DFT results

[r²SCAN] Al3GaC2O2 [Fmm2]: distance from Ga to its farthest first-shell neighbor = 1.905 Å
[r²SCAN] In2Ga2PSb3 [Cm], at 3 GPa: distance from Ga to its farthest first-shell neighbor = 2.640 Å, volumetric change = -4.865 %
[r²SCAN] Mg2GaSi [Amm2]: distance from Ga to its farthest first-shell neighbor = 2.916 Å
[r²SCAN] SrGa4O7 [C2/c], +1.5% uniaxial strain along [010]: distance from Ga to its farthest first-shell neighbor = 1.889 Å, avg. transverse strain εT = -0.410 %